DFT results

Calculations on a Cl atom (bonded to Al, and to Ti of the surface; one of 2 alike) of intact adsorbed AlCl3 on pristine anatase TiO2(101) (adsorption density 0.86 nm⁻²) with HSE06 ΔSCF on r2SCAN+rVV10 geometries (remark: its lab check passed, but had no case like this) yield a Cl 2p3/2 core ionization energy (relative to the vacuum level of the surface with no adsorbate, calibrated using one experimental peak) of 204.53 eV.

With r²SCAN, we obtain for H in an interstitial site at the In core of the perfect 60° dislocation in InP (F-43m) (Burgers vector 1/2⟨110⟩, line along ⟨110⟩, glide plane (111), core structure: glide set, with a 5/7 ring and a single period, one defect per 16.7 Å of line) a H nearest-neighbour distance at the dislocation core (q = +1) of 1.43 Å, a Loewdin partial charge of the hydrogen atom at the dislocation core, for overall defect charge +1 of 0.01 e, a distance from the dislocation core center to the most stable site, q = +1 of 3.1 Å and a ΔV/V (Voronoi) of its most favorable site in the clean core (q = +1) of 7.9 %.

With HSE, we obtain for F substituting for O (F(O)) in cubic Sc2O3 (Ia-3) (total magnetization (μB): 0 for q = +1, 1 for q = 0) (remark: from an extrapolated curve; such barriers missed their lab check, and real ones can be far lower) a classical electron trapping barrier from configuration-coordinate potential energy curves, defect charge +1 before capture of 0.13 eV and an activation barrier for capture of an electron at charge +1, Marcus model of 0.14 eV.

Calculations on the gas-phase ligand exchange Mo(N(CH3)2)4 + SiH2I2 → Mo(N(CH3)2)3I + SiH2IN(CH3)2 with transition-state theory with Eckart tunneling on PBE0-D3(BJ)//ωB97X-D3(BJ) (remark: not checked against measurements; part of the path wasn't followed, so the barrier may be higher; one step's saddle wasn't found in DFT; overstated, as the saddle lies below the reactants) yield a log10 of the high-pressure-limit rate constant (cm³ molecule⁻¹ s⁻¹) at 100 °C of -19.9, a log10 of the high-pressure-limit rate constant (cm³ molecule⁻¹ s⁻¹) at 200 °C of -19.3, a log10 of the high-pressure-limit rate constant (cm³ molecule⁻¹ s⁻¹) at 300 °C of -18.9 and a log10 of the high-pressure-limit rate constant (cm³ molecule⁻¹ s⁻¹) at 400 °C of -18.5.